Calculated properties

Task: estimate the RPBE on r2SCAN geometries result for the recoil ejection of HfCl2 from the surface of rearranged form of bare monoclinic HfO2(001), then modified (added HCl: 5.7 per nm²) (kick along the outward normal to the entire HfCl2 group with the ligands it shares with neighbours, 5 Hf–O and 1 Cl–Hf surface bonds, Hf 2.20 Å beneath the top atom, cell area 1.06 nm², 0 K) (remark: not checked against measurements).
Answer: unrelaxed removal energy of neutral HfCl2 (all atoms fixed) 14.14 eV